Computed values

Task: estimate the PBEsol result for ZrTa2C3 (P-3m1).
Answer: length of lattice vector a 3.187 angstrom, c-axis lattice parameter 7.821 angstrom, D$_{calc}$ 11.81 g/cm3 and mean nearest-neighbor separation 2.239 angstrom

Q: What does PBEsol give for tetragonal CdZn$_{2}$S$_{3}$ (I-4m2)?
A: The length of lattice vector a is 3.879 angstrom, the c-axis lattice parameter is 16.71 angstrom, the D$_{calc}$ is 4.481 g/cm3 and the mean nearest-neighbor separation is 2.360 angstrom.